Simulation summary

Crystal; Case; Method; Remark; Favoured charge state with the Fermi energy at the 4H-SiC VBM [e]; Stable charge state at the CBM of 4H-SiC [e]
C interstitial near the SiO2/4H-SiC(1-100) interface; 0.9 Å into the 4H-SiC from interface 1, bonded to 3 C at charge +2, bonded to 3 C + 1 Si at charge -2; TASK; "one site in one model; shallow levels aren't counted; includes a wider rearrangement of the stack; the defect moves or rebonds away from this site"; 2; -1